Simulation summary

gaseous Cu(thd)2⁻, singlet, anion of: bis(2,2,6,6-tetramethyl-3,5-heptanedionato)copper by ωB97X-D3(BJ) => net Hirshfeld charge on the Cu atom 0.34 e, Hirshfeld charge on each 2,2,6,6-tetramethyl-3,5-heptanedionato ligand -0.67 e